Computed values

BEEF-vdW on rev-vdW-DF2 geometries predicts that an ordered monolayer of the carboxylic acid C19H38O2 (R-COOH → RCOO* + H*, R = octadecyl, H* on a surface anion) on bare tetragonal SrTiO3(001), TiO2-ended (molecular coverage 4.95 nm⁻², 3 per periodic cell) (remark: not checked against measurements) has a reaction energy per molecule (from the uncoated surface and the gas, negative if favourable) of -2.57 eV.
r²SCAN+rVV10 on rev-vdW-DF2 geometries gives an ordered monolayer of the thiol C12H26S (R-SH → RS* + ½ H2, R = dodecyl) on pristine TiC(100) (molecular coverage 4.29 nm⁻², 2 per periodic cell) (remark: not checked against measurements) a reaction energy per molecule (from the uncoated surface and the gas, negative if favourable) of -1.68 eV and a work function of the uncoated surface of 4.55 eV.
optB88-vdW on rev-vdW-DF2 geometries gives an ordered monolayer of the carboxylic acid C12H24O3 (R-COOH → RCOO* + ½ H2, R = 11-hydroxyundecyl) on clean Ni(111) (molecular coverage 4.81 nm⁻², 1 per periodic cell) (remark: not checked against measurements) a reaction energy per molecule (from the uncoated surface and the gas, negative if favourable) of -2.32 eV.
r²SCAN+rVV10 on rev-vdW-DF2 geometries gives an ordered monolayer of the sulfonic acid C10H5F17O3S (R-SO3H → RSO3* + H*, R = 1H,1H,2H,2H-perfluorodecyl, H* on a surface anion) on bare hexagonal La2O3(0001) (molecular coverage 2.99 nm⁻², 2 per periodic cell) (remark: not checked against measurements; includes a rearrangement of the surface) a reaction energy per molecule (from the uncoated surface and the gas, negative if favourable) of -3.67 eV.
optB88-vdW on rev-vdW-DF2 geometries predicts that an ordered monolayer of the amine C18H39N (R-NH2 → RNH2*, R = octadecyl) on bare Ta(110) (5.21 molecules per nm², 2 per cell) (remark: not checked against measurements) has a reaction energy per molecule (from the uncoated surface and the gas, negative if favourable) of -3.01 eV.
optB88-vdW on rev-vdW-DF2 geometries gives an ordered monolayer of the carboxylic acid C9H18O2 (R-COOH → RCOO* + ½ H2, R = octyl) on bare NiAl(110) (3.46 molecules per nm², 2 per cell) (remark: not checked against measurements) a reaction energy per molecule (from the uncoated surface and the gas, negative if favourable) of -2.48 eV.
r²SCAN+rVV10 on rev-vdW-DF2 geometries predicts that an ordered monolayer of C6H6O (R-OH → RO* + H*, R = phenyl, H* on a surface anion) on pristine GaN(10-10) (molecular coverage 4.06 nm⁻², 2 per periodic cell) (remark: not checked against measurements) has a reaction energy per molecule (from the uncoated surface and the gas, negative if favourable) of -3.14 eV.
rev-vdW-DF2 predicts that an ordered monolayer of the phosphonic acid C6H6F9O3P (R-PO(OH)2 → RPO3H* + H*, R = 1H,1H,2H,2H-perfluorohexyl, H* on a surface anion) on (-111) face of bare monoclinic ZrO2 (molecular coverage 2.25 nm⁻², 1 per periodic cell) (remark: not checked against measurements; protons moved, so the layer isn't quite the equation's product) has a reaction energy per molecule (from the uncoated surface and the gas, negative if favourable) of -3.82 eV and a reaction energy per area (from the uncoated surface and the gas, negative if favourable) of -8.6 eV/nm².
BEEF-vdW on rev-vdW-DF2 geometries predicts that an ordered monolayer of the alcohol C4H10O (R-OH → RO* + ½ H2, R = butyl) on clean Ir(111) (molecular coverage 5.24 nm⁻², 1 per periodic cell) (remark: not checked against measurements; a thicker slab probably binds a little more strongly) has a reaction energy per molecule (from the uncoated surface and the gas, negative if favourable) of 0.10 eV.
optB88-vdW on rev-vdW-DF2 geometries predicts that an ordered monolayer of the amine C12H27N (R-NH2 → RNH2*, R = dodecyl) on bare α-Al2O3(1-102) (2.74 molecules per nm², 2 per cell) (remark: not checked against measurements) has a reaction energy per molecule (from the uncoated surface and the gas, negative if favourable) of -3.12 eV.
r²SCAN+rVV10 on rev-vdW-DF2 geometries predicts that an ordered monolayer of the phosphonic acid C12H27O3P (R-PO(OH)2 → RPO3H* + H*, R = dodecyl, H* on a surface anion) on pristine MgO(100) (molecular coverage 4.55 nm⁻², 2 per periodic cell) (remark: not checked against measurements; protons moved, so the layer isn't quite the equation's product; the molecules pull a cation off the surface, and may etch it) has a reaction energy per molecule (from the uncoated surface and the gas, negative if favourable) of -3.82 eV.
r²SCAN+rVV10 on rev-vdW-DF2 geometries gives an ordered monolayer of the phosphonic acid C6H6F9O3P (R-PO(OH)2 → RPO3H* + ½ H2, R = 1H,1H,2H,2H-perfluorohexyl) on bare TiN(100) (2.8 molecules per nm², 1 per cell) (remark: not checked against measurements) a reaction energy per molecule (from the uncoated surface and the gas, negative if favourable) of -3.54 eV and a work function of the uncoated surface of 2.79 eV.